Calculated properties

At the r2SCAN+rVV10 level, hydroxylated β-Ga2O3(010), with 5.8 terminal OH and 5.8 bridging OH per nm², after adsorbing 0.7 HF per nm² (1.37 nm² cell) (remark: from a provisional projection) shows a mean H-O ICOHP for added hydrogen bonded to 1 O of -9.25 eV and a mean ICOBI per H–O bond, added H with 1 O neighbours of 0.76.